Computed values

We ran RPBE on r2SCAN geometries on rhodium diffusion via vacancies in molybdenum phosphide (space group P-6m2) (substitutional on the Mo site, paired with V_Mo) (remark: the same calculation in r2SCAN missed its lab check) and found that its activation energy of diffusion at a fixed vacancy concentration is 3.43 eV.

We ran rev-vdW-DF2 on a bilayer of GaSe-type GaInS2 (S-In-Ga-S from the bottom) on GaSe in AbbA BccB stacking (anion positions in capital letters, lowest plane first, strained to remove the lattice mismatch) (remark: not checked against measurements) and found that its electrostatic potential step (vacuum above minus below) is 213.0 mV, its interlayer shear mode of rigid layers is 14.0 cm-1 and its interlayer breathing mode of rigid layers is 26.6 cm-1.

We ran ωB97M-V/SMD//B3LYP-D4 on the cleavage of the Si–N bond in the silicon nitride model cluster Si(NH₂)F₂-N(SiH₃)₂ by aqueous HF₂⁻ in the presence of NH₄⁺ (3 additional explicit water molecules, 1 M preassociated etchant, associative pathway) (remark: this method missed its lab check) and found that its Gibbs energy of the fourth intermediate relative to the separated reactants (adduct, 25 °C) is -48.7 kJ/mol, its Gibbs energy of the fifth transition state relative to the separated reactants (Si-N breaks, 25 °C) is -33.7 kJ/mol and its Gibbs energy of the product complex relative to the separated reactants (25 °C) is -106.2 kJ/mol.

We ran CCSD(T)//ωB97X-D3(BJ) on the gas-phase dissociative electron attachment e⁻ + SeMe(OSiMe3) → Se(OSiMe3)⁻ + CH3 (remark: not checked against measurements) and found that its thermochemical threshold energy at 0 K is 0.48 eV.